Q: What does r2SCAN meta-GGA give for Mn₂Fe (Cmcm)?
A: The average Bader charge of Mn is 0.07 e and the average Bader charge of Fe is -0.14 e.

Q: What does r2SCAN+rVV10 give for C₆H₅N₂O₆Rb (P2₁/c)?
A: The average Bader charge of Rb is 0.91 e, the average Bader charge of C is 0.25 e, the average Bader charge of O is -0.76 e, the average Bader charge of N is 0.29 e and the average Bader charge of H is 0.31 e.

Q: What does r2SCAN+rVV10 give for RaMgBiH (P3m1)?
A: The average Bader charge of Ra is 1.37 e, the average Bader charge of Mg is 1.51 e, the average Bader charge of Bi is -2.07 e and the average Bader charge of H is -0.82 e.

Task: estimate the r2SCAN meta-GGA result for TbCd₂ (P6/mmm).
Answer: average Bader charge of Tb 1.40 e and average Bader charge of Cd -0.70 e

Task: estimate the r2SCAN meta-GGA result for Sc₃Zr₃PdTe₂ (P-62m).
Answer: average Bader charge of Sc 1.29 e, average Bader charge of Zr 0.76 e, average Bader charge of Pd -2.59 e and average Bader charge of Te -1.78 e

Task: estimate the r2SCAN meta-GGA result for Y5PS4 (I4/m).
Answer: average Bader charge of Y 1.76 e, average Bader charge of P -2.12 e and average Bader charge of S -1.67 e

Task: estimate the r2SCAN meta-GGA result for RaUSi₂O₈ (Cmcm).
Answer: average Bader charge of Ra 1.74 e, average Bader charge of U 3.07 e, average Bader charge of Si 3.35 e and average Bader charge of O -1.44 e

Task: estimate the r2SCAN meta-GGA result for Mg2Pt5ZnB2 (P4/mbm).
Answer: average Bader charge of Mg 1.67 e, average Bader charge of Pt -0.85 e, average Bader charge of Zn 0.53 e and average Bader charge of B 0.20 e

Q: What does r2SCAN meta-GGA give for SrLa3Co (Cmmm)?
A: The average Bader charge of Sr is 0.82 e, the average Bader charge of La is 0.31 e and the average Bader charge of Co is -1.75 e.

Task: estimate the r2SCAN+rVV10 result for CaAgPaS₄ (Imma).
Answer: average Bader charge of Ag 0.52 e, average Bader charge of Ca 1.50 e, average Bader charge of Pa 2.35 e and average Bader charge of S -1.09 e

Task: estimate the r2SCAN+rVV10 result for C₁₂H₁₁IO (P-1).
Answer: average Bader charge of C 0.03 e, average Bader charge of H 0.05 e, average Bader charge of O -1.10 e and average Bader charge of I 0.11 e

Q: What does r2SCAN meta-GGA give for Y₂Zn₄Al₃ (Cmce)?
A: The average Bader charge of Y is 1.55 e, the average Bader charge of Zn is -1.08 e and the average Bader charge of Al is 0.41 e.